Calculated properties

Q: What does PBE give for TaVO$_5$(100) surface (Pmn2$_1$) (thickness t = 9.4 Å)?
A: The surface energy σ is 0.56 J m⁻².

Q: What does PET-OMat-S (machine-learned potential) give for bismuth incorporated on the tellurium sublattice ($\mathrm{Bi_{Te}}$) (site 3 of 8) in ZrMo$_3$Te$_8$ (Pm) (1/16 substitution) (remark: doubtful: it includes the strain energy of another functional's geometry)?
A: The substitution energy E$_{sub}$ is 0.72 eV.

Q: What does LDA give for a 2D form of BiSbSeTe$_2$ (R3m) (layer number N = 1) (remark: doubtful: it includes the strain energy of another functional's geometry)?
A: The enthalpy of formation is -0.13 eV/atom.

Task: estimate the PBEsol result for IrCoGeSi(100) surface (P2$_1$) (thickness t = 9.2 Å).
Answer: DOS within ~0.2 eV of E$_F$ 0.794 states/eV per atom